DFT results

Te4O9 [R-3]; r2SCAN+rVV10, Reuss's bound at 300 K; K_R (300 K, r2SCAN+rVV10) 39.5 GPa
BiSb [R3m]; r2SCAN+rVV10, Reuss's bound at 300 K; K_R (300 K, r2SCAN+rVV10) 30.6 GPa
CuIn₂PS₂ [I4̄m2, no. 119]; r2SCAN+rVV10, Reuss's bound at 300 K; K_R (300 K, r2SCAN+rVV10) 71.5 GPa
Cs4V2O7 [C2/m]; r2SCAN+rVV10, Reuss's bound at 300 K; K_R (300 K, r2SCAN+rVV10) 29.2 GPa
Mg2CdSeS2 [Cmc21]; r2SCAN+rVV10, Reuss's bound at 300 K; K_R (300 K, r2SCAN+rVV10) 56.8 GPa
NaSbTe₂ [R3̄m, no. 166]; r2SCAN+rVV10, Reuss's bound at 300 K; K_R (300 K, r2SCAN+rVV10) 29.8 GPa
ZnGaAsS [R3m, no. 160]; r2SCAN+rVV10, Reuss's bound at 300 K; K_R (300 K, r2SCAN+rVV10) 74.2 GPa
hexagonal K₃Bi [P6₃/mmc, no. 194]; r2SCAN+rVV10, Reuss's bound at 300 K; K_R (300 K, r2SCAN+rVV10) 11.4 GPa